Q: What does TM give for Zr2AuAg [P4mm]?
A: The enthalpy of formation is -0.33 eV per atom.

Task: estimate the PBEsol+D3(BJ) result for Ba2CdGa2O6 [C2/m].
Answer: enthalpy of formation -2.06 eV per atom

Task: estimate the r2SCAN meta-GGA result for Sc2HfS4 [Cmmm].
Answer: enthalpy of formation -2.08 eV per atom

Q: What does WC give for zinc tantalate [C2]?
A: The enthalpy of formation is -2.70 eV per atom.

Q: What does r2SCAN meta-GGA give for K2Cd2STe2 [C2/m]?
A: The enthalpy of formation is -0.98 eV per atom.

Task: estimate the optB88-vdW result for Ag2AlBS4 [I-4] (remark: doubtful: it includes the strain energy of another functional's geometry).
Answer: enthalpy of formation -0.65 eV per atom

Q: What does HSE06 hybrid DFT give for BaCaGe2O6 [Fm-3m]?
A: The enthalpy of formation is -2.17 eV per atom.

Q: What does PET-OMat-S (machine-learned potential) give for ZnGa2HfN4 [I-42m]?
A: The enthalpy of formation is -0.70 eV per atom.

Q: What does optB88-vdW give for K2BaPtO4 [I-4m2]?
A: The enthalpy of formation is -1.73 eV per atom.

Task: estimate the rVV10 result for CrCo4 [I4/m] (remark: doubtful: it includes the strain energy of another functional's geometry).
Answer: enthalpy of formation 0.07 eV per atom

Task: estimate the BLYP result for Pd2Cl5F3 [Cm] (remark: doubtful: it includes the strain energy of another functional's geometry).
Answer: enthalpy of formation -0.56 eV per atom

Q: What does HSE06 hybrid DFT give for weberite-type Y3TaO7 [C2221]?
A: The enthalpy of formation is -3.57 eV per atom.

Q: What does vdW-DF3-opt1 give for Ag3Al2GaSe6 [C2]?
A: The enthalpy of formation is -0.49 eV per atom.

Q: What does DFT-LDA give for Sn8PbGe [P4/m] (remark: doubtful: it includes the strain energy of another functional's geometry)?
A: The enthalpy of formation is 0.06 eV per atom.

Task: estimate the HSE06 hybrid DFT result for TaNb3W2C3 [P3m1] (remark: doubtful: it includes the strain energy of another functional's geometry).
Answer: enthalpy of formation -0.49 eV per atom

Task: estimate the DFT-LDA result for YScTe [P4/nmm].
Answer: enthalpy of formation -1.01 eV per atom

Q: What does r2SCAN+rVV10 give for Y4Al3GaO12 [P-1]?
A: The enthalpy of formation is -3.56 eV per atom.

Q: What does BEEF-vdW give for Cs2SrCaCl6 [Fm-3m]?
A: The enthalpy of formation is -2.50 eV per atom.

Task: estimate the r2SCAN+D3(BJ)-ATM result for ScPd4AlGa2 [P4/mmm].
Answer: enthalpy of formation -0.82 eV per atom

Q: What does optPBE-vdW give for Fr5HBr4 [I4/m]?
A: The enthalpy of formation is -1.61 eV per atom.

Task: estimate the PET-OMat-S (machine-learned potential) result for ScAgTe2 [P-421m].
Answer: enthalpy of formation -0.79 eV per atom

Task: estimate the DFT-LDA result for LuNbSe4 [C2/c] (remark: doubtful: it includes the strain energy of another functional's geometry).
Answer: enthalpy of formation -1.02 eV per atom

Task: estimate the r2SCAN meta-GGA result for B3P2N [P3m1].
Answer: enthalpy of formation -0.37 eV per atom

Task: estimate the LAK result for HfCu4Pt [F-43m] (remark: doubtful: it includes the strain energy of another functional's geometry).
Answer: enthalpy of formation -0.37 eV per atom